Simulation summary

HSE06 run on Fe4MnCoPt4Ni2 in P4mm, 1 + 1 superlattice finished: maximum local spin moment = 4.057 Bohr magnetons
HSE06 run on MnCdSe₂ in P6̄m2, (4,4) superlattice (remark: not the ground state) finished: maximum local spin moment = 4.476 Bohr magnetons
HSE06 run on LiSmTeSe in R-3m, 2 + 2 superlattice finished: maximum local spin moment = 4.981 Bohr magnetons
LDA run on UOTe (uranium oxide telluride) in P4/nmm finished: maximum local spin moment = 1.820 Bohr magnetons [experiment: ordered moment 2 μB (PbFCl type, for U)]
r2SCAN+D3(BJ) run on SmBiO₂Br₂ in P4mm, (1,1) superlattice finished: maximum local spin moment = 4.881 Bohr magnetons
LDA run on Y₂FeAu in P4/mmm (remark: doubtful) finished: maximum local spin moment = 0.000 Bohr magnetons
HISS run on LaAmI₆ in P3̄, (2,2) superlattice finished: maximum local spin moment = 5.946 Bohr magnetons
r²SCAN run on Y₂Co₃RuSi₄ in P4̄m2 (remark: doubtful) finished: maximum local spin moment = 0.579 Bohr magnetons
WC run on A-type gadolinium sesquioxide finished: maximum local spin moment = 6.884 Bohr magnetons
PBEsol run on CrMnO₄ in Cmcm (remark: not the ground state) finished: maximum local spin moment = 3.585 Bohr magnetons
PBEsol run on CaMnO2 in Pmmm, 3 + 3 superlattice finished: maximum local spin moment = 4.431 Bohr magnetons
PBEsol run on FeCo₂Ni₂Pt in Cm, (2,2) superlattice finished: maximum local spin moment = 2.737 Bohr magnetons
HSE06 run on CoCuF₄ in P4̄2₁m, (2,2) superlattice finished: maximum local spin moment = 2.788 Bohr magnetons
r²SCAN run on AmOCl (americium(III) oxychloride) in P4/nmm finished: maximum local spin moment = 6.015 Bohr magnetons
r2SCAN+rVV10 run on NpO₂F₂ (neptunyl difluoride), free-standing 2D crystal, bilayer, 0° twist, O atop F finished: maximum local spin moment = 1.108 Bohr magnetons, interlayer binding energy Eb of the two sheets = 0.179 J/m²
HSE06 run on Cr₂TiTe₂Se₂ in Cm, (1,1) superlattice finished: maximum local spin moment = 3.568 Bohr magnetons